DFT results

CsInSeTe (space group Pmm2), at the lattice parameters of CsBiSeTe
functional: DFT-PBE
average nearest-neighbor distance ⟨d_NN⟩: 3.034 Å
average nearest-neighbor distance at the 4-coordinate In site: 2.859 Å

Ag2CuSn (space group P3m1)
functional: DFT-r2SCAN
V/N: 18.1 A^3/atom

MgZn₇S₈ (magnesium zinc sulfide) (space group P3m1), under biaxial strain of +3% in the (0001) plane
functional: HSE06@PBE
calculated direct gap E_g,dir: 3.025 eV

MgCd2CoO4 (space group Cm), -3% uniaxial strain along [001]
functional: DFT-PBEsol
V/N: 13.6 A^3/atom

half-Heusler TaFeSb, under biaxial strain of -1% in the (001) plane
functional: GLLB-SC
hole conductivity effective mass (directional harmonic mean): 0.963 m_0

TiPtSi (titanium platinum silicide) (space group Pnma), under biaxial strain of -1% in the (010) plane
functional: DFT-PBEsol
remark: without LO-TO splitting
ω_max(Γ): 460 cm^-1

Ti-W-Fe compound Ti₂WFe₉ (space group R3m)
functional: DFT-PBE
a-axis lattice constant: 5.115 Å
length of lattice vector c: 19.66 Å

Mn-Cu-Cd compound MnCuCd₂ (space group P4/mmm), under biaxial strain of +2.4% in the (001) plane
functional: DFT-PBE
net magnetization: 0.95 μB per atom

WRuO4 (space group Cmmm), -1% biaxial strain in the (010) plane
functional: PET-MAD-S 1.6 (machine-learned potential)
energy relative to the unstrained structure: 3.995 meV/atom
average in-plane stress (tensile positive): -6.014 GPa

zinc-blende aluminium arsenide (space group F-43m), under biaxial strain of +0.8% in the (110) plane
functional: DFT-PBEsol
calculated band gap: 1.29 eV
experiment: unstrained AlAs (F-43m): band gap = 2.16 eV (approximate)

SnSSe, two-dimensional (2D) nanosheet, at the lattice parameters of TiSSe
functional: DFT-HSE06
remark: doubtful
electron affinity: 4.76 eV

Pb₂Ge₅C (space group P3m1)
functional: TPSS
density of states N(E) averaged over approximately E_F ± 0.2 eV: 0.290 states/eV per atom

copper indium oxide (space group I4mm), at 8 GPa
functional: HSEsol
calculated band gap: 0.00 eV

HfZrNbN₃ (hafnium zirconium niobium nitride) (space group I4mm), under biaxial strain of -0.8% in the (001) plane
functional: DFT-PBE
a-axis lattice constant: 3.167 Å
length of lattice vector c: 13.67 Å
mass per unit volume: 9.799 g/cm3
average nearest-neighbor distance ⟨d_NN⟩: 2.211 Å
shortest bond length from N to its first coordination sphere: 2.157 Å
longest N–neighbour distance in the first coordination sphere: 2.400 Å

PbSi₃C₂Ge₂ (space group Cmm2), at 5 GPa
functional: DFT-PBE
V/N: 16.8 A^3/atom

MgRe₄O₈ (magnesium rhenium oxide) (space group R-3m)
functional: DFT-PBE
density of states N(E) averaged over approximately E_F ± 0.4 eV: 0.238 states/eV per atom

AgLaNCl (space group R3m)
functional: DFT-PBEsol
calculated band gap: 1.52 eV

HfZrTi2N4 (space group Pmmm), +1.6% biaxial strain in the (010) plane
functional: PW91
density of states N(E) averaged over approximately E_F ± 0.2 eV: 0.431 states/eV per atom

LiC₆ (lithium carbide) (space group P6/mmm), under biaxial strain of -3% in the (0001) plane
functional: DFT-PBEsol
calculated band gap: 0.00 eV
experiment: unstrained LiC6 (P6/mmm): band gap = 0 eV (a metal, no gap)

Cd₃HgZn₂Te₆ (cadmium mercury zinc telluride) (space group P3m1)
functional: Stillinger-Weber (force field)
remark: without LO-TO splitting
ω_max(Γ): 263 cm^-1

SrCu2O2 (space group I41/amd)
functional: revPBE
remark: doubtful: it includes the strain energy of another functional's geometry
formation energy per atom: -1.28 eV/atom

Ta₂Nb₄C₃ (tantalum niobium carbide) (space group Cm)
functional: SevenNet-0 (machine-learned potential)
incompressibility: 227 GPa

orthorhombic bismuth nickel oxide, under biaxial strain of +3% in the (001) plane
functional: CHGNet 0.3.0 (machine-learned potential)
energy relative to the unstrained structure: 10.84 meV/atom
average in-plane stress (tensile positive): 4.381 GPa

LiNbS₃ (lithium niobium sulfide) (space group R3c)
functional: DFT-PBE
remark: doubtful
static dielectric constant κ: 62.2

TiRuO₃ (titanium ruthenium oxide) (space group Cc)
functional: PBE+U
calculated direct gap E_g,dir: 0.815 eV

Cd₂AsH (space group P4/mmm)
functional: DFT-r2SCAN
remark: without LO-TO splitting
ω_max(Γ): 551 cm^-1

FeCo2Ni3 (space group P4mm)
functional: DFT-PBEsol
density of states N(E) averaged over approximately E_F ± 0.2 eV: 1.085 states/eV per atom
spin polarization near the Fermi level: -65.62 %
highest spin magnetic moment among all atomic sites: 2.458 μB

alpha-germanium monoselenide (space group Pnma)
functional: GLLB-SC
calculated band gap: 1.25 eV
experiment: band gap = 1.16 eV (orthorhombic)

ScTlS₂ (scandium thallium sulfide) (space group P6₃/mmc), under biaxial strain of -1% in the (10-10) plane
functional: DFT-PBEsol
remark: without LO-TO splitting
ω_max(Γ): 362 cm^-1

Mg₂TiSiO₆ (space group Cm), at the lattice parameters of Mg₂SiGeO₆
functional: HSE03
calculated band gap: 4.95 eV

Lu-Co-Al compound LuCoAl (space group Amm2)
functional: DFT-PBE
highest spin magnetic moment among all atomic sites: 0.530 μB

magnesium tin nitride (space group I-42d)
functional: MACE-MPA-0 (machine-learned potential)
V/N: 14.4 A^3/atom